Simulation summary

LiAg8 (P-3m1) by HSE06 (remark: doubtful: it includes the strain energy of another functional's geometry) → energy of formation -0.03 eV per atom